Calculations on RbZn2SbTe [I4mm] with HSE06 yield a formation energy from the elements of -0.6 eV atom⁻¹. With r2SCAN+rVV10, we obtain for monoclinic rubidium silanide [P2$_1$/m, #11] a formation energy from the elements of -0.2 eV atom⁻¹. With r2SCAN, we obtain for cubic Cd$_3$Nb [Pm$\bar{3}$m, #221] a formation energy from the elements of 0.1 eV atom⁻¹. As measured, GeO2 (quartz type, P3121) has a formation enthalpy of -131.7 kcal/mol. Calculations on trigonal germanium oxide [P$\bar{3}$1m, #162] with HSE06 yield a formation energy from the elements of -1.6 eV atom⁻¹. Calculations on orthorhombic niobium dioxide chloride [Pnma, #62] with r2SCAN+D4 yield a formation energy from the elements of -2.5 eV atom⁻¹. Calculations on orthorhombic potassium calcium iodide [Pnma, #62] with r2SCAN+rVV10 yield a formation energy from the elements of -1.8 eV atom⁻¹. With r2SCAN+rVV10, we obtain for rhombohedral YTlS$_2$ [R$\bar{3}$m, #166] a formation energy from the elements of -1.7 eV atom⁻¹. Calculations on rhombohedral Tm$_2$LiPS$_2$ [R3m, #160] with r2SCAN yield a formation energy from the elements of -2.0 eV atom⁻¹. Calculations on orthorhombic Al$_3$Mo [Immm, #71] (spin-paired calculation) with r2SCAN yield a formation energy from the elements of -0.3 eV atom⁻¹. With r2SCAN, we obtain for cubic perovskite BeKH$_3$ a formation energy from the elements of 0.0 eV atom⁻¹. Calculations on hexagonal NbYN$_2$ [P6$_3$/mmc, #194] with r2SCAN yield a formation energy from the elements of -1.6 eV atom⁻¹. With r2SCAN, we obtain for CaOs2P2 [I4/mmm] a formation energy from the elements of -0.7 eV atom⁻¹.